At the a learned potential (on structures that it relaxed and DFT didn't) level, Na2O7W2 (space group Cmc21, #36) (ion: Na, by: vacancy, directions: 1) shows an E_m for Na vacancy migration (ML potential) of 1.04 eV.